Calculated properties

Calculations on VTi3Zr2O2 [No. 44] (-1.2% uniaxial strain along [010]) with r2SCAN yield a lowest optical phonon at the zone centre (negative if imaginary) of 145.6 cm⁻¹. Calculations on ordered In0.4Ga0.6P0.4As0.6 [No. 44] (+1% biaxial strain in the (001) plane) with PBEsol (remark: without LO-TO splitting) yield a highest zone-center phonon frequency of 335 cm⁻¹. Calculations on CaAs3 [No. 12] with r2SCAN+rVV10+SOC yield a density of states within about 0.2 eV of the Fermi level of 0.061 states/eV per atom. Calculations on Pt3W [No. 139] with MACE-MPA-0 (machine-learned potential) yield a formation energy of -0.2 eV per atom.